First-principles data

CuAlSSe (space group Cc, #9) (P1 configuration, 67% heteroatomic pairs) was studied in r2SCAN meta-GGA, where its energy relative to the I212121 ordering equals -3.716 meV/atom.